an O vacancy near the interface of amorphous SiO2 on β-Ga2O3(-201), 1.3 Å into the amorphous SiO2 from interface 2, at a site bonded to 2 Si by DFT-r2SCAN (remark: one site in one model; the same calculation in HSE06 missed its lab check) → transition level above valence band of β-Ga2O3 (+2/0) 2.42 eV